Simulation summary

alpha-cristobalite SiO₂ (101) surface carrying 4.9 × 10¹⁴ single silanols/cm², gain peak (mostly the antisymmetric C-H stretch of CH3 bonded to Hf) in the infrared difference spectrum (after less before, reacting groups only, field normal to the surface, 20 cm-1 line width) of the step O-H* + HfCp2Me2 → O-Hf(C5H5)2Me* + CH4, 1.6 nm² per periodic cell; r2SCAN+rVV10 (remark: such values missed their lab check in r2SCAN+rVV10; the product may have lower forms); harmonic vibrational wavenumber ν̃: 3077 cm^-1